Calculated properties

Crystal  System  Functional  Result
thiophene adsorbed on fluorinated α-Al2O3(0001), with 15.3 bridging F per nm²  molecularly adsorbed at 0.73 per nm²  r²SCAN+rVV10  nearest nonbonded approach of adsorbate C to surface Al 3.68 Å
CH<sub>4</sub> adsorbed on a bare NiAl(110) slab  molecularly adsorbed at 1.08 per nm²  r²SCAN+rVV10  nearest nonbonded approach of adsorbate C to surface Al 3.66 Å; largest change in carbon-hydrogen bond length on adsorption 0.003 Å